DFT results

crystal & case & functional & remark & VBM depth below vacuum [eV] \\
\hline
ZrNCl & sheet, -0.75% uniaxial strain in its plane, at right angles to a shortest lattice vector & r2SCAN meta-GGA & - & 6.93 \\
Zn2PBr & two-dimensional crystal, +1.5% uniaxial strain along a shortest lattice vector & revPBE+SOC & doubtful & 4.09 \\
MoSSe & sheet & HSE06@PBE & doubtful & 5.39 \\
SnCl2 & two-dimensional crystal, on the lattice of PbCl2 & HSE06@PBE & - & 7.38 \\
HfSSe & two-dimensional crystal & DFT (PBE) & - & 5.83 \\
Bi2Te2Se & two-dimensional crystal, +1.5% biaxial strain in its plane & r2SCAN meta-GGA & - & 5.78 \\
TiS2 & two-dimensional crystal & revPBE & - & 5.79 \\
GaAsSe2Te & two-dimensional crystal, on the lattice of ScAsSe2Te & HSE06 hybrid DFT & doubtful & 5.93 \\
MoTe2 & sheet, -0.8% uniaxial strain in its plane, at right angles to a shortest lattice vector & DFT (PBEsol) & - & 4.92 \\
Pt3SeS5 & two-dimensional crystal, +2.25% biaxial strain in its plane & DFT (PBEsol) & doubtful & 6.30 \\
WSeTe & sheet, +2% uniaxial strain in its plane, at right angles to a shortest lattice vector & DFT (PBEsol) & - & 4.89 \\
WMoS2Te2 & two-dimensional crystal, +2% biaxial strain in its plane & DFT (PBE) & doubtful & 5.08 \\
TiPt2S2Se4 & two-dimensional crystal, -2% uniaxial strain along a shortest lattice vector & DFT (PBEsol) & doubtful & 5.32 \\
SnSe & two-dimensional crystal & DFT (PBEsol) & - & 4.10 \\
HfZrSe4 & two-dimensional crystal & HSE06 hybrid DFT & - & 5.97 \\
Sn3Ge5S4Se4 & two-dimensional crystal, +1% biaxial strain in its plane & HSE06 hybrid DFT & doubtful & 4.94 \\